Computed values

With a collision-limit estimate on ωB97M(2)//PBE0-D3(BJ), we obtain for the gas-phase reaction SiF(OH)3 → Si(OH)3 + F (remark: not checked against measurements) a log₁₀ of the upper-bound high-pressure-limit rate coefficient in s⁻¹ at 200 °C of -57.8, a log₁₀ of the upper-bound high-pressure-limit rate coefficient in s⁻¹ at 300 °C of -44.7 and a log₁₀ of the upper-bound high-pressure-limit rate coefficient in s⁻¹ at 400 °C of -35.5.
Calculations on the gas-phase reaction BiCl2(NEt2) → BiCl2 + NEt2 with a collision-limit estimate on CCSD(T)//PBE0-D3(BJ) (remark: not checked against measurements) yield a log₁₀ of the upper-bound high-pressure-limit rate coefficient in s⁻¹ at 200 °C of -2.0, a log₁₀ of the upper-bound high-pressure-limit rate coefficient in s⁻¹ at 300 °C of 1.8 and a log₁₀ of the upper-bound high-pressure-limit rate coefficient in s⁻¹ at 400 °C of 4.4.
Calculations on the gas-phase reaction AlMe2(NEtMe) → AlMe(NEtMe) + Me with a collision-limit estimate on ωB97M(2)//PBE0-D3(BJ) (remark: not checked against measurements) yield a log₁₀ of the upper-bound high-pressure-limit rate coefficient in s⁻¹ at 200 °C of -21.0, a log₁₀ of the upper-bound high-pressure-limit rate coefficient in s⁻¹ at 300 °C of -14.2 and a log₁₀ of the upper-bound high-pressure-limit rate coefficient in s⁻¹ at 400 °C of -9.4.
With a collision-limit estimate on PBE0-D3(BJ), we obtain for the gas-phase reaction Se(NH2)2 → Se(NH2) + NH2 (remark: not checked against measurements) a log₁₀ of the upper-bound high-pressure-limit rate coefficient in s⁻¹ at 200 °C of -6.4, a log₁₀ of the upper-bound high-pressure-limit rate coefficient in s⁻¹ at 300 °C of -2.0 and a log₁₀ of the upper-bound high-pressure-limit rate coefficient in s⁻¹ at 400 °C of 1.0.
With a collision-limit estimate on CCSD(T)//PBE0-D3(BJ), we obtain for the gas-phase reaction BBr3(PMe3) → BBr3 + PMe3 (remark: not checked against measurements) a log₁₀ of the upper-bound high-pressure-limit rate coefficient in s⁻¹ at 200 °C of 2.5, a log₁₀ of the upper-bound high-pressure-limit rate coefficient in s⁻¹ at 300 °C of 5.3 and a log₁₀ of the upper-bound high-pressure-limit rate coefficient in s⁻¹ at 400 °C of 7.3.
Calculations on the gas-phase reaction TiCpCl3 → TiCl3 + Cp with a collision-limit estimate on ωB97M(2)//PBE0-D3(BJ) (remark: not checked against measurements) yield a log₁₀ of the upper-bound high-pressure-limit rate coefficient in s⁻¹ at 200 °C of -15.5, a log₁₀ of the upper-bound high-pressure-limit rate coefficient in s⁻¹ at 300 °C of -9.2 and a log₁₀ of the upper-bound high-pressure-limit rate coefficient in s⁻¹ at 400 °C of -4.8.
With a collision-limit estimate on ωB97M-V//PBE0-D3(BJ), we obtain for the gas-phase reaction ZrF(OMe)3 → Zr(OMe)3 + F (remark: not checked against measurements) a log₁₀ of the upper-bound high-pressure-limit rate coefficient in s⁻¹ at 200 °C of -53.5, a log₁₀ of the upper-bound high-pressure-limit rate coefficient in s⁻¹ at 300 °C of -41.0 and a log₁₀ of the upper-bound high-pressure-limit rate coefficient in s⁻¹ at 400 °C of -32.3.
Calculations on the gas-phase reaction Fe(C6H6)(dmbd) → Fe(C6H6) + dmbd (dmbd: 2,3-dimethylbutadiene) with a collision-limit estimate on r2SCAN-D4//PBE0-D3(BJ) (remark: not checked against measurements; the functionals disagree widely) yield a log₁₀ of the upper-bound high-pressure-limit rate coefficient in s⁻¹ at 200 °C of -10.0, a log₁₀ of the upper-bound high-pressure-limit rate coefficient in s⁻¹ at 300 °C of -4.8 and a log₁₀ of the upper-bound high-pressure-limit rate coefficient in s⁻¹ at 400 °C of -1.1.
Calculations on the gas-phase reaction MoO2(acac)2 → MoO2(acac) + acac (acac: acetylacetonato) with a collision-limit estimate on CCSD(T)//PBE0-D3(BJ) (remark: not checked against measurements) yield a log₁₀ of the upper-bound high-pressure-limit rate coefficient in s⁻¹ at 200 °C of -14.1, a log₁₀ of the upper-bound high-pressure-limit rate coefficient in s⁻¹ at 300 °C of -7.9 and a log₁₀ of the upper-bound high-pressure-limit rate coefficient in s⁻¹ at 400 °C of -3.6.
With a collision-limit estimate on ωB97M(2)//PBE0-D3(BJ), we obtain for the gas-phase reaction AlMe2(hmds) → AlMe2 + hmds (hmds: bis(trimethylsilyl)amido) (remark: not checked against measurements) a log₁₀ of the upper-bound high-pressure-limit rate coefficient in s⁻¹ at 200 °C of -32.3, a log₁₀ of the upper-bound high-pressure-limit rate coefficient in s⁻¹ at 300 °C of -23.1 and a log₁₀ of the upper-bound high-pressure-limit rate coefficient in s⁻¹ at 400 °C of -16.7.
With a collision-limit estimate on r2SCAN-D4//PBE0-D3(BJ), we obtain for the gas-phase reaction In(allyl)3 → In(allyl)2 + allyl (remark: not checked against measurements) a log₁₀ of the upper-bound high-pressure-limit rate coefficient in s⁻¹ at 200 °C of 3.2, a log₁₀ of the upper-bound high-pressure-limit rate coefficient in s⁻¹ at 300 °C of 6.1 and a log₁₀ of the upper-bound high-pressure-limit rate coefficient in s⁻¹ at 400 °C of 8.1.
Calculations on the gas-phase reaction Si(OMe)3(StBu) → Si(OMe)3 + StBu with a collision-limit estimate on r2SCAN-D4//PBE0-D3(BJ) (remark: not checked against measurements) yield a log₁₀ of the upper-bound high-pressure-limit rate coefficient in s⁻¹ at 200 °C of -21.1, a log₁₀ of the upper-bound high-pressure-limit rate coefficient in s⁻¹ at 300 °C of -13.9 and a log₁₀ of the upper-bound high-pressure-limit rate coefficient in s⁻¹ at 400 °C of -8.9.
With a collision-limit estimate on CCSD(T)//PBE0-D3(BJ), we obtain for the gas-phase reaction Ru(C4H6)(CO)3 → Ru(C4H6)(CO)2 + CO (C4H6: butadiene) (remark: not checked against measurements) a log₁₀ of the upper-bound high-pressure-limit rate coefficient in s⁻¹ at 200 °C of 0.4, a log₁₀ of the upper-bound high-pressure-limit rate coefficient in s⁻¹ at 300 °C of 3.6 and a log₁₀ of the upper-bound high-pressure-limit rate coefficient in s⁻¹ at 400 °C of 5.8.
With a collision-limit estimate on r2SCAN-D4//PBE0-D3(BJ), we obtain for the gas-phase reaction Pt(EtCp)Me3 → PtMe3 + EtCp (remark: not checked against measurements) a log₁₀ of the upper-bound high-pressure-limit rate coefficient in s⁻¹ at 200 °C of -9.1, a log₁₀ of the upper-bound high-pressure-limit rate coefficient in s⁻¹ at 300 °C of -3.8 and a log₁₀ of the upper-bound high-pressure-limit rate coefficient in s⁻¹ at 400 °C of -0.1.
With a collision-limit estimate on CCSD(T)//PBE0-D3(BJ), we obtain for the gas-phase reaction [BaH2]2 → 2 BaH2 (remark: not checked against measurements) a log₁₀ of the upper-bound high-pressure-limit rate coefficient in s⁻¹ at 200 °C of -6.6, a log₁₀ of the upper-bound high-pressure-limit rate coefficient in s⁻¹ at 300 °C of -2.2 and a log₁₀ of the upper-bound high-pressure-limit rate coefficient in s⁻¹ at 400 °C of 0.9.
With a collision-limit estimate on CCSD(T)//PBE0-D3(BJ), we obtain for the gas-phase reaction MoF3(OH)2 → MoF3(OH) + OH (remark: not checked against measurements) a log₁₀ of the upper-bound high-pressure-limit rate coefficient in s⁻¹ at 200 °C of -18.4, a log₁₀ of the upper-bound high-pressure-limit rate coefficient in s⁻¹ at 300 °C of -11.9 and a log₁₀ of the upper-bound high-pressure-limit rate coefficient in s⁻¹ at 400 °C of -7.4.